Simulation summary

- reaction IrCp(CO)2* + O* → IrCp(CO)* + CO2* on Ir(111) precovered with 5.0 O per nm², 1.61 nm² cell: rev-vdW-DF2 Ir-C distance in the transition state (breaking bond) 2.42 Å, C-O distance in the transition state (forming bond) 1.84 Å, magnitude of the transition state's imaginary frequency (rigid slab) 366 cm-1, net Bader charge on the adsorbate in the transition state -0.49 e, zero-point correction to the forward barrier -0.04 eV